O3Ti in Cmcm; DFT-LDA (remark: doubtful); electron effective mass: 2.68 electron masses
TlCuSe in P4/nmm; BEEF-vdW; electron effective mass: 0.28 electron masses
ordered Cs2AuAs0.5P0.5 in Amm2, uniaxially strained by -2.4% along [100]; TASK; electron effective mass: 0.42 electron masses
HfLiRhSn in F-43m; M06-SX (remark: doubtful); electron effective mass: 1.99 electron masses